Calculated properties

We ran r²SCAN+rVV10 on the etch step (*GeH)(*Si)2Si(OH) + HCl(g) → (*GeH)(*Si)2SiCl + H2O(g) (HCl replacing OH) on Si0.5Ge0.5(100) with coadsorbed OH (on every dimer Si) and H (on every dimer Ge) in an alternating-side pattern along the row (Si site, nearest neighbors before the step: O 1.66 Å, Si 2.35 Å, Si 2.36 Å, Ge 2.47 Å, bond broken: 1.66 Å, cell area: 1.22 nm²) (remark: its k-points omit Γ, so the gap may be too wide; one random arrangement of the alloy) and found that its bottom of the slab's unoccupied states relative to vacuum at the end of the step, with any evolved gas removed is -3.42 eV.
We ran G0W0@ωB97X-D3(BJ)//ωB97X-D3(BJ) on gaseous Hf(CH2SiMe3)Cl3 (name: trichloro(trimethylsilylmethyl)hafnium) (remark: not checked against measurements) and found that its vertical ionization energy from occupied level 13 (counted from the HOMO, degenerate levels as one) is 15.8 eV, its vertical ionization energy from occupied level 14 (counted from the HOMO, degenerate levels as one) is 21.4 eV, its vertical ionization energy from occupied level 15 (counted from the HOMO, degenerate levels as one) is 22.2 eV, its vertical ionization energy from occupied level 16 (counted from the HOMO, degenerate levels as one) is 23.2 eV and its vertical ionization energy from occupied level 17 (counted from the HOMO, degenerate levels as one) is 24.6 eV.
We ran rev-vdW-DF2 on Rh(CH2CHCH2)(CO)2 adsorbed on Al/Rh-terminated RhAl(110) precovered with 4.0 Al(CH3) per nm² (1.01 nm² cell) (remark: an adsorbed state may be short-lived) and found that its net Bader charge of the adsorbate is -0.82 e, its adsorption-induced work function change is -0.22 eV and its harmonic ν_max of the adsorbate is 3143 1/cm.
We ran r²SCAN on interstitial F at the metastable form of the coincidence interface of Si-terminated NiSi2(111) with N-terminated TiN(111) (solute coverage 1 atom per 0.88 nm², 7:12 coincidence cell, 10.9° rotation, TiN strained -2.8% and -2.8%) (remark: not checked against measurements; an idealized interface, with no sites tried inside the TiN; the clean interface may be only metastable; the fracture surfaces are metastable; the conductor would break within itself first) and found that its E_seg,FS (interstitial site in bulk NiSi2, solute on the NiSi2 fracture surface, negative if favourable) is -4.40 eV.
We ran ωB97M-V//ωB97X-D3(BJ) on the gas-phase ligand exchange Nb(N(CH3)2)5 + BH3 → NbH(N(CH3)2)4 + BH2N(CH3)2 (remark: not checked against measurements) and found that its enthalpy of the singlet transition state for step 2 of 2 relative to the separated reactants at 298 K is -116.2 kJ mol⁻¹.
When a Ga atom (bonded to 4 O; 2.38 Å from the defect) at interstitial H (charge -1; as a hydroxyl; nearest metals Ga at 2.4 Å, In at 2.7 Å, In at 2.7 Å, In at 2.9 Å and In at 3.1 Å) in a-InGaZnO (In:Ga:Zn = 4:1:1) is calculated with LAK on r²SCAN geometries (remark: such values missed their lab check; a learned potential made the glass; metals trap two of the electrons, and in HSE06 such forms are almost never as stable as charge +1; includes a lasting rearrangement of the glass), the ⁷¹Ga quadrupolar coupling constant C_Q is 14.8 MHz.
We ran r²SCAN on an O atom (bonded to 3 In; 3.44 Å from the defect) at an O vacancy holding one H (charge -1; as H on metal; the missing O was bonded to 1 In and 2 Ga; nearest metals Ga at 1.5 Å, In at 1.6 Å, Ga at 2.3 Å, Ga at 3.3 Å and In at 3.4 Å) in a-InGaO (In:Ga = 1:2) (remark: not checked against measurements; a learned potential made the glass; metals trap two of the electrons, and in HSE06 such forms are almost never as stable as charge +1; without the cell's charged background, about 0.2 eV higher per unit of positive charge; with the core hole its sign may differ) and found that its initial-state contribution to the O 1s binding energy shift from the average over O atoms in the defect-free film is -0.78 eV and its initial-state ΔBE(O 1s) vs. the same atom without the defect is -0.26 eV.
We ran rev-vdW-DF2 on decomposition of adsorbed CH3C(C)CH to adsorbed CH3CCH and adsorbed atomic carbon on Al/Ru-terminated RuAl(110) (remark: this method missed its lab check) and found that its transition-state energy relative to the adsorbed reactant is 0.88 eV.